First-principles data

## LuIrFeB2 (space group I-4m2)
MACE-MPA-0 (machine-learned potential) results
formation energy: -0.56 eV per atom

## Mg2Cd2SSe3 (space group P3m1)
HSE06 results
formation energy: -1.09 eV per atom

## NbCo2Si (space group Fm-3m)
LDA results
formation energy: -0.43 eV per atom

## PdFe2CoNi (space group P4mm)
PET-OMat-S (machine-learned potential) results
formation energy: -0.03 eV per atom

## Zr4S6SeTe (space group P3m1)
MACE-MPA-0 (machine-learned potential) results
remark: doubtful: it includes the strain energy of another functional's geometry
formation energy: -1.41 eV per atom

## MoRu4Al3 (space group P4/mmm)
AM05 results
formation energy: -0.53 eV per atom

## ZrTiSiGe (space group Pmmm)
LDA results
remark: doubtful: it includes the strain energy of another functional's geometry
formation energy: -0.56 eV per atom

## CaGa2S4 (space group I422)
MS2 results
formation energy: -1.18 eV per atom

## In4SnTe4 (space group Pa-3)
BEEF-vdW results
formation energy: -0.28 eV per atom

## CdZrF6 (space group P-31c)
SevenNet-l3i5 (machine-learned potential) results
formation energy: -3.18 eV per atom

## Sn2PtS4Se2 (space group C2/m)
SG4 results
remark: doubtful: it includes the strain energy of another functional's geometry
formation energy: -0.43 eV per atom

## Ag3InSn2 (space group P6/mmm)
r2SCAN results
formation energy: 0.09 eV per atom

## Ag2MgGeS4 (space group I-42m)
PET-MAD-S 1.6 (machine-learned potential) results
formation energy: -0.54 eV per atom

## CsRbAgBi (space group Amm2)
PET-MAD-S 1.6 (machine-learned potential) results
formation energy: -0.42 eV per atom

## AuNi2Sn3 (space group P6_3/mmc)
r2SCAN results
formation energy: -0.21 eV per atom

## CaAl2Te4 (space group I422)
PBEsol results
formation energy: -0.74 eV per atom